Q: What does SevenNet-0 (machine-learned potential) give for Hf2IrMn3Ti2 (Pmmm)?
A: The G_Hill is 48.32 GPa, the Young's modulus (Voigt–Reuss–Hill average) is 133.4 GPa, the largest normal-mode wavenumber at the simulation cell's Brillouin-zone center is 276.4 cm⁻¹, the mixing enthalpy with respect to Pmmm Hf4Mn3Ir and Pmmm Ti4Mn3Ir is 21.36 meV per atom, the ν (Hill average) is 0.381 and the vL (polycrystal) is 4.740 km/s.

Task: estimate the DFT (r2SCAN) result for a neutral Ni vacancy in VMnIrNi (Pmmm) (32-atom cell) (remark: doubtful).
Answer: mean radial shift ⟨Δr⟩ of the defect's first neighbours (negative if inward) -0.019 angstrom and maximum displacement of a host atom from its unrelaxed position 0.057 angstrom

Task: estimate the PBEsol+DMFT result for the (001) surface of MnFeGe (Pnma) (11.2 Å film).
Answer: largest paramagnetic-state d-shell local moment at long times 3.497 μ_B and largest equal-time local magnetic moment of any d shell 3.648 μ_B

Q: What does HSEsol give for AcHO2(010) (P21/m) (12.2 Å thin film)?
A: The calculated band gap Eg is 3.76 eV.